Computed values

formula; space group; method; remark; ΔHf [eV/atom]
Zr4C2AsSe; P-6m2, hexagonal; PET-MAD-S 1.6 (machine-learned potential); -; -1.32
GeSeTe; P1, triclinic; r2SCAN+D3(BJ); -; -0.11
HfZr4Hg; P4/mmm, tetragonal; LDA; -; -0.13
AuAgCo2In2; P3m1, trigonal; OFR2; doubtful: it includes the strain energy of another functional's geometry; 0.18